First-principles data

HSE06 on r2SCAN geometries predicts that an O atom (bonded to 1 In and 2 Zn; 2.43 Å from the defect) at interstitial H (charge -1; as a hydroxyl; nearest metals Zn at 2.5 Å, Zn at 2.5 Å, Zn at 2.7 Å, Zn at 3.2 Å and Zn at 3.6 Å) in amorphous InGaZnO4 of low density (5.53 g/cm³) (remark: such values missed their lab check; a learned potential made the glass; it may ionize in a larger cell; metals trap two of the electrons, and in HSE06 such forms are almost never as stable as charge +1; includes a lasting rearrangement of the glass) has a ¹⁷O quadrupole coupling constant (C_Q) of 5.20 MHz.